crystal  symmetry  theory  unscreened free-carrier plasma energy ħω_p [eV]  unscreened plasma energy (minimum over polarisation directions) [eV]  lowest bulk plasmon energy [eV]  α_s (opaque sample) [%]  visible light transmittance of a 10 nm film [%]  hyperbolic window width [eV]
La2C  R-3m  r2SCAN+rVV10  3.52  2.53  11.81  52  26  0.00